DFT results

Within rVV10, a substitutional bismuth impurity at the zirconium site (BiZr) (site 2 of 3) in Zr₃S₂Te₄ (P3m1, trigonal) (sublattice concentration 1/12) is found to have a substitution energy of 3.1 eV.

A sheet of ZrTeHI (R3m, rhombohedral) (2-layer stack) was studied in HSE06+D3(BJ), where its theoretical smallest direct gap equals 1.301 eV and its hole mass (harmonic mean over directions) equals 0.612 m_e.